Computed values

When an O atom (bonded to 1 Ga and 3 Zn; 3.17 Å from the defect) at an O vacancy (charge +2; the missing O was bonded to 3 In and 1 Zn; nearest metals Zn at 1.7 Å, In at 2.2 Å, In at 2.3 Å, Ga at 3.1 Å and Ga at 3.3 Å) in a-InGaZnO4 is calculated with LAK on r2SCAN geometries (remark: such values missed their lab check; a learned potential made the glass; includes a lasting rearrangement of the glass), the ¹⁷O quadrupole coupling constant (C_Q) is -3.14 MHz.